Computed values

orthorhombic ordered Al$_{0.5}$In$_{0.5}$N (Cmmm, No. 65)
functional: LDA
remark: doubtful: it includes the strain energy of another functional's geometry
energy of mixing from AlN and InN in the P42/mnm structure: 37.98 meV/atom